DFT results

Ta₂RhAu [P4/mmm] was studied in DFT-r2SCAN, where its volume equals 16.3 Å^3/atom. Within DFT-r2SCAN, Al2SiS [I-42d] (-2% uniaxial strain along [100]) is found to have a volume of 21.4 Å^3/atom. Within PET-OMAD-S (machine-learned potential), MoNb2N3 [Cm] is found to have a volume of 10.4 Å^3/atom. SrHfPdAs₂ [I4̄m2] was studied in r2SCAN+rVV10, where its volume equals 22.6 Å^3/atom.